Calculated properties

compound & system & theory & remark & shortest Cl–Ir_surf bond distance [Å] & distance from Cl to the farthest surface Ir atom bonded to it [Å] & height z (z = 0 at the top heavy atom of the adsorbate-free surface) [Å] \\
\hline
clean Ir(111) & Cl atom (bonded to 3 Ir of the surface) of reacted WCl6 (split into Cl5W (on Ir) and Cl (on Ir)), coverage 0.98 × 10¹⁴ cm⁻² & r2SCAN+rVV10 & other products may be lower & 2.47 & 2.52 & 1.9 \\